Formula, Space group, System, Method, Remark, Net spin on the atom (in its Voronoi cell) [electrons]
HfO2 (hafnium oxide), "Pca21, no. 29", "Al at the Hf position neighboring Ta at the Hf position, charge +1, spin 1/2, about C1 symmetry, nucleus: Hf with 7 O at 2.01 to 2.33 Å, 2.33 Å from the atom with the most spin", DD-PBE0 on HSE06 geometries, the electron may be partly the host's own, -0.006